U₃Pt₄Ga₂ (C2/m) was studied in r²SCAN, where its minimum Pt–Ga interatomic distance equals 2.53 angstrom and its minimum U–Pt interatomic distance equals 2.94 angstrom.
Mg4GaAl (Amm2) was studied in r²SCAN, where its first-neighbor distance r(Mg–Mg) equals 2.96 angstrom, its minimum Mg–Ga interatomic distance equals 2.97 angstrom and its minimum Mg–Al interatomic distance equals 2.98 angstrom.
Within r²SCAN, HfZr2Ni4Sb4 (I-42m) is found to have a minimum Hf–Ni interatomic distance of 2.56 angstrom, a minimum Ni–Sb interatomic distance of 2.59 angstrom and a minimum Zr–Ni interatomic distance of 2.59 angstrom.
Within r²SCAN, La2RhCu3Sb4 (P-4m2) is found to have a minimum Cu–Sb interatomic distance of 2.53 angstrom, a minimum Rh–Sb interatomic distance of 2.65 angstrom and a minimum La–Rh interatomic distance of 3.34 angstrom.
Within r²SCAN, Ca₃Ag₂Ga₄ (C2/m) is found to have a first-neighbor distance r(Ga–Ga) of 2.57 angstrom, a minimum Ag–Ga interatomic distance of 2.66 angstrom and a minimum Ca–Ga interatomic distance of 3.08 angstrom.
La₂YRh₄Ga₃ (P4̄m2) was studied in r²SCAN, where its minimum Rh–Ga interatomic distance equals 2.48 angstrom, its minimum Y–Rh interatomic distance equals 2.73 angstrom and its minimum La–Rh interatomic distance equals 3.25 angstrom.
Within r2SCAN+rVV10, C₈H₅FeNO₂ (P2₁2₁2₁) is found to have a minimum H–C interatomic distance of 1.08 angstrom, a minimum C–O interatomic distance of 1.14 angstrom, a minimum N–C interatomic distance of 1.17 angstrom and a minimum Fe–C interatomic distance of 1.75 angstrom.
Within r2SCAN+rVV10, Ba2SrIn2Bi4 (C2/m) is found to have a minimum In–Bi interatomic distance of 2.98 angstrom, a minimum Sr–Bi interatomic distance of 3.39 angstrom and a minimum Ba–Bi interatomic distance of 3.68 angstrom.
TlPuH₂Cl₈ (P1̄) was studied in r2SCAN+rVV10, where its minimum H–Cl interatomic distance equals 1.30 angstrom, its minimum Pu–Cl interatomic distance equals 2.48 angstrom and its minimum Tl–Cl interatomic distance equals 3.17 angstrom.
As₂TeSe₂ (C2/m) was studied in r2SCAN+rVV10, where its minimum As–Se interatomic distance equals 2.42 angstrom and its minimum As–Te interatomic distance equals 2.69 angstrom.
Within r²SCAN, Ba₂ZnTcO₆ (Fm3̄m) is found to have a minimum Tc–O interatomic distance of 1.92 angstrom, a minimum Zn–O interatomic distance of 2.12 angstrom and a minimum Ba–O interatomic distance of 2.86 angstrom.
CaMgVF6 (P-31c) was studied in r2SCAN+U, where its minimum Mg–F interatomic distance equals 1.99 angstrom, its minimum V–F interatomic distance equals 2.08 angstrom and its minimum Ca–F interatomic distance equals 2.28 angstrom.